Calculated properties

CsNd2Ag3Te5 in Cmcm, (001) surface by r2SCAN+rVV10 → surface energy 0.42 J/m2